First-principles data

PbSi7C8 [P3m1], +1.5% uniaxial strain along [0001] by LDA => volume 11.1 Å³ per atom